First-principles data

Within PBEsol, a substitutional titanium impurity at the tantalum site (Ti(Ta)) in KNaTa2O6 (Amm2, #38) (1 of 6 replaced) (remark: doubtful) is found to have a net spin magnetisation per cell of 0.311 μB and a max. atomic spin moment ms of 0.031 μB.
K substituting for Sr in SrH2O2 (Pnma) (1 in 8) was studied in PBEsol, where its net spin magnetisation per cell equals 0.986 μB and its max. atomic spin moment ms equals 0.086 μB.
Within r2SCAN, a substitutional selenium impurity at the chlorine site (Se(Cl)) (site 2 of 3) in RbCl3 (P-1, #2) (1 of 18 replaced) is found to have a net spin magnetisation per cell of 1 μB and a max. atomic spin moment ms of 0.464 μB.
Within TM, a substitutional lead impurity at the indium site (Pb(In)) in Mn2InTaO6 (R3, #146) (1 of 4 replaced) is found to have a net spin magnetisation per cell of 1 μB and a max. atomic spin moment ms of 4.409 μB.
A substitutional chlorine impurity at the sulfur site (Cl(S)) (4-fold site) in Sc2MnS4 (C2/m, #12) (1 of 16 replaced) was studied in r2SCAN (remark: doubtful), where its net spin magnetisation per cell equals 0.327 μB and its max. atomic spin moment ms equals 4.411 μB.
A neutral He interstitial in KAgRuCl6 (P312) (27-atom cell) was studied in r²SCAN+rVV10, where its net spin magnetisation per cell equals 6 μB and its max. atomic spin moment ms equals 1.272 μB.
Within r²SCAN+D3(BJ), a substitutional magnesium impurity at the silicon site (Mg(Si)) in silicon(IV) oxide (P6322, #182) (8.33% Mg doping) is found to have a net spin magnetisation per cell of 2 μB and a max. atomic spin moment ms of 0.388 μB.
Within r²SCAN+rVV10, a neutral bromine monovacancy (V(Br)) in Cs2SrMnBr6 (P-3m1, #164) (cell size N_atoms = 30) (remark: doubtful: the run may have ended in a false, metastable or unconverged electronic or spin state) is found to have a net spin magnetisation per cell of 14.01 μB and a max. atomic spin moment ms of 4.457 μB.
A substitutional bismuth impurity at the tin site (Bi(Sn)) in suredaite (PbSnS3) (1 of 8 replaced) was studied in rVV10 (remark: doubtful: the moment doesn't fit the electron count, so bands are partly filled on this k-mesh), where its net spin magnetisation per cell equals 0.583 μB and its max. atomic spin moment ms equals 0.067 μB.
A substitutional calcium impurity at the lanthanum site (Ca(La)) in La3YO6 (R-3, #148) (1 of 12 replaced) was studied in r²SCAN+D3(BJ), where its net spin magnetisation per cell equals 0.992 μB and its max. atomic spin moment ms equals 0.102 μB.
Within PBEsol, a neutral selenium monovacancy (V(Se)) (site 2 of 3) in a sheet of Hf2SSe3 (cell size N_atoms = 36) (remark: doubtful) is found to have a net spin magnetisation per cell of 0.330 μB and a max. atomic spin moment ms of 0.038 μB.
Within SCAN+rVV10, a neutral selenium self-interstitial (Se(i)) in NaCr5Se8 (C2/m, #12) (cell size N_atoms = 28) is found to have a net spin magnetisation per cell of 30 μB and a max. atomic spin moment ms of 3.183 μB.
Within r²SCAN+rVV10, a substitutional aluminum impurity at the boron site (Al(B)) in MnB2TiO6 (R-3, #148) (12.5% Al doping) is found to have a net spin magnetisation per cell of 20 μB and a max. atomic spin moment ms of 4.417 μB.
Cu substituting for Zn in AgZn2InS4 (I-42m) (1 in 10) was studied in PBEsol (remark: doubtful), where its net spin magnetisation per cell equals 0.183 μB and its max. atomic spin moment ms equals 0.058 μB.
A neutral nitrogen monovacancy (V(N)) (3-fold site) in SrN6 (Fddd, #70) (cell size N_atoms = 56) was studied in r2SCAN, where its net spin magnetisation per cell equals 1 μB and its max. atomic spin moment ms equals 0.178 μB.
A substitutional arsenic impurity at the selenium site (As(Se)) (next to 1 Ga and 3 V) in V3CoGaSe8 (R3m, #160) (1 of 16 replaced) was studied in PBEsol, where its net spin magnetisation per cell equals 5.806 μB and its max. atomic spin moment ms equals 0.876 μB.